Within HISS, interstitial N in HfZrO4 (Pc) (net spin 0 μB at charge +3 and 1 μB at charge +2, in a metastable form at charge +3) is found to have a ΔQ (+3/+2) of 2.92 amu^½ Å and a maximum atomic displacement between charge states +3 and +2 of 0.34 Å.